Computed values

amorphous In-Ga-Zn oxide (In:Ga:Zn = 5:1:6), O atom (of a hydroxyl; neighbours Zn at 1.99 Å (which has 4 O), Zn at 1.99 Å (4 O), In at 2.49 Å (4 O); H at 0.971 Å; 0.97 Å from the defect) at interstitial H (charge -1; as a hydroxyl; nearest metals Zn at 2.4 Å, Zn at 2.4 Å, In at 2.6 Å, In at 2.7 Å and Ga at 3.1 Å) by DFT (r2SCAN) (remark: not checked against measurements; a learned potential made the glass; it may ionize in a larger cell; metals trap two of the electrons, and in HSE06 such forms are almost never as stable as charge +1; without the cell's charged background, about 0.2 eV higher per unit of positive charge; with the core hole its sign may differ) → initial-state O 1s binding-energy shift (relative to its element's mean in the defect-free film) 0.90 eV, initial-state O 1s binding-energy shift (relative to the same atom without the defect) 0.10 eV
amorphous oxide of In and Zn in the atomic ratio 5:1, O atom (neighbours Zn at 2.05 Å (which has 5 O), In at 2.14 Å (5 O), In at 2.17 Å (6 O), In at 2.17 Å (5 O); 3.39 Å from the defect) at an O vacancy (charge +2; the missing O was bonded to 3 In and 1 Zn; nearest metals Zn at 1.3 Å, In at 2.3 Å, In at 2.4 Å, In at 2.9 Å and Zn at 3.2 Å) by HSE06 ΔSCF on r²SCAN geometries (remark: not checked against measurements; a learned potential made the glass; includes a lasting rearrangement of the glass; without the cell's charged background, about 0.2 eV higher per unit of positive charge) → core-level O 1s binding-energy shift (relative to its element's mean in the defect-free film) 0.43 eV
amorphous oxide of Ga and Zn in the atomic ratio 5:1, Ga atom (bonded to 5 O; 3.07 Å from the defect) at an O vacancy (charge 0; the missing O was bonded to 3 Ga; nearest metals Ga at 1.5 Å, Ga at 1.6 Å, Ga at 2.8 Å, Ga at 3.1 Å and Ga at 3.7 Å) by HSE06 on r²SCAN geometries (remark: such values missed their lab check; a learned potential made the glass) → quadrupole coupling C_Q of ⁷¹Ga 12.7 MHz
amorphous oxide of Ga and Zn in the atomic ratio 1:2, Ga atom (neighbours O at 1.81, 1.89 and 1.90 Å; H at 1.62 Å; nearest metal Ga at 2.98 Å; 1.62 Å from the defect) at an O vacancy holding one H (charge +1; as H on metal; the missing O was bonded to 1 Ga and 3 Zn; nearest metals Ga at 1.8 Å, Zn at 2.3 Å, Zn at 2.4 Å, Zn at 2.5 Å and Zn at 3.6 Å) by HSE06 ΔSCF on r²SCAN geometries (remark: not checked against measurements; a learned potential made the glass; without the cell's charged background, about 0.2 eV higher per unit of positive charge) → core-level Ga 2p binding-energy shift (relative to its element's mean in the defect-free film) 0.38 eV
hydroxylated bixbyite In2O3(111), with 3.4 bridging OH per nm², Cl atom (in Cl3Hf; bonded to Hf, and to In of the surface) of reacted HfCl4 (split into Cl3Hf (on In and O) and Cl (on In)), coverage 0.56 per nm² by r²SCAN+rVV10 (remark: other products may be lower) → bond length Cl-Hf 2.48 Å, bond length Cl-In (to the surface) 2.80 Å, height above the adsorbate-free surface's top heavy atom 1.5 Å
the first intermediate in the aqueous oxidation of the Si-Ge bond of SiH(GeH3)(OH)-GeH3 (a cluster model of SiGe) by H2SO5, 3 further explicit waters, etchant at 1 mol/L, its parts already together, multistep oxidation; at this point: adduct by B3LYP-D4/C-PCM → Si-Ge distance (bond to the leaving group) 2.393 Å
Co(iPr-amd)2 adsorbed on Si-terminated CoSi2(111) precovered with 0.7 iPr-amd per nm², 1.49 nm² cell, iPr-amd: N,N'-diisopropylacetamidinate by optB88-vdW//rev-vdW-DF2 (remark: the same calculation in rev-vdW-DF2 missed its lab check on clean surfaces) → adsorption energy (negative if bound) -1.95 eV
amorphous In-Ga-Zn oxide (In:Ga:Zn = 3:2:1), In atom (with a share of the trapped electrons; neighbours O at 2.13, 2.21, 2.41 and 2.52 Å; nearest metal In at 2.87 Å; 5.37 Å from the defect) at interstitial H (charge -1; as a hydroxyl; nearest metals Ga at 2.3 Å, Zn at 2.6 Å, In at 2.7 Å, Ga at 2.7 Å and Ga at 3.0 Å) by r²SCAN ΔSCF (remark: not checked against measurements; a learned potential made the glass; it may ionize in a larger cell; metals trap two of the electrons, and in HSE06 such forms are almost never as stable as charge +1; without the cell's charged background, about 0.2 eV higher per unit of positive charge) → core-level In 3d binding-energy shift (relative to its element's mean in the defect-free film) -0.35 eV